Simulation summary

the RPA on formation and cohesion (on PBEsol's orbitals) run on rocksaline MgMoN2 finished: RPA formation energy = -0.94 eV atom⁻¹, E_coh (RPA) = 5.29 eV atom⁻¹